DFT results

When CF3 adsorbed on bare W(110) (coverage 0.88 per nm², intact) is calculated with r2SCAN+rVV10 (remark: at best metastable, as a reacted form is lower in r2SCAN+rVV10), the minimum F-W distance between adsorbate F and surface W is 2.35 Å, the minimum C-W distance between adsorbate C and surface W is 2.21 Å and the largest change in C-F bond length on adsorption is 0.127 Å.